First-principles data

w-AlN, yttrium-on-aluminum substitution next to a hafnium-on-aluminum substitution, charge -1, spin 1, about Cs symmetry, nucleus: Al with 4 N at 1.86 to 1.93 Å, 3.05 Å from the atom with the most spin by PBEsol on HSE06 geometries -> aluminum-27 nuclear quadrupole coupling eQV_zz/h -3.22 MHz, Voronoi spin population of the atom 0.015 electrons